First-principles data

According to PBEsol, a Sn atom occupying an In lattice site (site 1 of 3) in ScInN2 in Pmm2 (substituted fraction x = 1/6) has a ΔE_sub of 0.84 eV. At the rev-vdW-DF2 level, an ultrathin sheet of SnSSe in C2/m (layer number N = 1) shows an electron affinity of 5.41 eV. At the PBE level, a (10-10) surface slab of TiMoN2 (≈7 Å thick, N → P substitution at the outermost N sites) shows a density of states within about 0.2 eV of the Fermi energy of 0.644 states/eV per atom. According to PBEsol, HfNF in F-43m has a lattice parameter a of 5.126 Å, a mass density of 10.43 g/cc, an avg. NN distance rNN of 2.220 Å and a minimum atomic pair distance r_min of 2.220 Å. At the r²SCAN level, the (11-20) surface of CsCd4P3 in R-3m (slab thickness = 4.3 Å) shows a computed energy gap of 1.38 eV. According to PBEsol, B2 ScRu in Pm-3m has a lattice parameter a of 3.167 Å, a mass density of 7.635 g/cc, an avg. NN distance rNN of 2.743 Å and an average distance d_avg from Ru to the 8 nearest atoms of 2.743 Å. Experiment gives it a = 3.203 Å (CsCl type) and a density of 7.4 g/cm³ (B2). According to PET-OMat-S+D3(BJ) (machine-learned potential), HfSn2S5Se in Cm has a volume per atom of 22.9 Å3/atom. According to rSCAN, an ultrathin sheet of tolbachite (cupric chloride) (2-layer-thick film) has a largest single-site spin moment (m_max) of 0.548 μ_B. At the PBE+rVV10L level, a N atom occupying an O lattice site in rutile hafnium dioxide in P4_2/mnm (substituted fraction x = 1/16) (remark: doubtful: it includes the strain energy of another functional's geometry) shows a ΔE_sub of 5.39 eV. According to PET-MAD-S 1.6 (machine-learned potential), YScN2 in P4/mmm has a θD^el of 715.0 K. At the LDA level, a sheet of Fe2PCl in P4mm (1 layer) (remark: doubtful) shows a WF of 5.69 eV. According to MACE-MPA-0+D3(BJ) (machine-learned potential), an As atom occupying an O lattice site (4-fold site) in A-type lanthanum(III) oxide (substituted fraction x = 1/18) has a ΔE_sub of 6.84 eV. According to r²SCAN, the (100) surface of monoclinic CoGe in C2/m (16.9 Å film) (remark: doubtful: it includes the strain energy of another functional's geometry) has a surface energy γ of 1.85 J/m^2. At the PBE+D3(BJ) level, Cl substituting for O (next to 3 Sn) in ZrSnO4 in P-3m1 (1 in 16) shows a lattice parameter a of 3.294 Å and an average bond length at the dopant site (3 nearest neighbors) of 2.689 Å. According to HSE06@PBE, the (100) surface of LiC in Immm (slab thickness = 10.9 Å) has a computed energy gap of 4.64 eV. According to PBEsol, a vanadium atom occupying a Ti lattice site in ZrTiNbN3 in I4mm (substituted fraction x = 1/5) has a density of states within about 0.4 eV of the Fermi energy of 0.417 states/eV per atom. At the revPBE+D3(BJ) level, a (001) surface slab of SrLaI4 (with a thickness of about 9 Å) shows a density of states within about 0.2 eV of the Fermi energy of 0.635 states/eV per atom. According to PBE, the (010) surface of TiTaAl4 in Amm2 (7.9 Å film) has a surface energy γ of 1.77 J/m^2. According to PBEsol, the (100) surface of MnP-type tungsten phosphide in Pnma (slab thickness = 5.7 Å) has an avg. NN distance rNN of 2.424 Å, a distance between the top and bottom atomic planes of the slab of 4.580 Å and a minimum atomic pair distance r_min of 2.371 Å. According to PBE+D3, an ultrathin sheet of InSbSTe2 in R3m (layer number N = 1) (remark: doubtful) has an E_vac − E_VBM of 5.29 eV. According to HSE06@PBE, a C atom occupying a N lattice site (site 3 of 3) in gamma-triphosphorus pentanitride (substituted fraction x = 1/20) has a computed widest DOS gap near the Fermi level EF of 2.045 eV, a computed gap between the highest occupied and lowest unoccupied levels of 1.542 eV, a total magnetization of the cell of 1 μ_B and a largest single-site spin moment (m_max) of 0.199 μ_B. In experiments on P3N5 (amorphous), the optical gap is 5.1 eV (film, approximate value). At the PBEsol level, a neutral Li antisite on the Al site in LiAlSi in P4/nmm (simulation box of 24 atoms) shows a density of states within about 0.4 eV of the Fermi energy of 0.206 states/eV per atom. According to AM05, Ta substituting for Hf (site 1 of 2) in Hf2GeSiO8 in I-4 (1 in 4) has a total magnetization of the cell of 0.999 μ_B and a largest single-site spin moment (m_max) of 0.672 μ_B. At the PBE level, a neutral In antisite on the Sb site in In2AsSb in P-4m2 (supercell size: 32 atoms, reference: pure elements) (remark: doubtful) shows a formation enthalpy of 1.22 eV.